Calculated properties

orthorhombic Ta2NiOs2Rh(013) [Pmma, #51] (ISPIN = 1) was studied in PBEsol, where its work function Φ equals 4.91 eV. Fe21Ge4BAs3 [P-3m1] was studied in r²SCAN, where its K_0 equals 144 GPa. monoclinic Hf10CuC8S4(001) [P2/m, #10] (slab: large) was studied in BEEF-vdW, on RPBE's structures, where its BEEF-vdW fluorine adsorption energy E_ads equals 0.65 eV. Within r²SCAN+rVV10, tetragonal Ba2CuInO3Te [P4/nmm, #129] is found to have a net magnetization of 0.00 μB per atom.